DFT results

With DFT-PBEsol, we obtain for the (001) surface of rock-salt AgCl in Fm-3m (21.8 Å film) an electron affinity of 4.5 eV. Experiment gives AgCl (Fm-3m) an electron affinity of 3 eV. With revPBE, we obtain for the (11-20) surface of CdZnSe2 in R3m (8.1 Å film) an electron affinity of 3.8 eV. With DFT (LDA), we obtain for the (010) surface plane of ordered Ga₀.₇₅In₀.₂₅N in Cm (8.3 Å film) an electron affinity of 4.7 eV. Calculations on a 2D sheet of ordered W₀.₅Mo₀.₅Te₂ in Pmmn (1 layer) with r2SCAN+rVV10 yield an electron affinity of 3.9 eV. Calculations on the (010) surface plane of K₂PbSiTe₄ in C2/m (8.4 Å film) with WC yield an electron affinity of 3.0 eV. With DFT-PBE, we obtain for the (110) surface plane of rock-salt barium monosulfide in Fm3̄m (13.3 Å film) an electron affinity of 1.8 eV. Measurements on BaS (cubic, Fm-3m) find an electron affinity of 0.84 eV (800 K). Calculations on a 2D sheet of ordered Sn₀.₅Si₀.₂₅Ge₀.₂₅Se₀.₅S₁.₅ with DFT (LDA) yield an electron affinity of 6.0 eV. With DFT (LDA), we obtain for the (101̄0) surface plane of wurtzite aluminium arsenide in P6₃mc (7.0 Å film) an electron affinity of 4.0 eV. As measured, AlAs (F-43m) has an electron affinity of 3.5 eV (300 K). Calculations on the (112̄0) surface plane of ordered Cd₀.₅Hg₀.₅S₀.₅Te₀.₅ in P3m1 (6.5 Å film) with PW91 yield an electron affinity of 4.0 eV. Calculations on the (101̄0) surface plane of LiSbTe₂ in P3̄m1 (14.8 Å film) with optB88-vdW yield an electron affinity of 4.4 eV. With DFT-PBE, we obtain for the (100) surface plane of ordered Cd₀.₈Hg₀.₂S in I4̄m2 (6.3 Å film) an electron affinity of 4.3 eV. Calculations on the (100) surface plane of Si₂CN₄ in Aea2 (8.3 Å film) with DFT-PBEsol yield an electron affinity of 3.0 eV.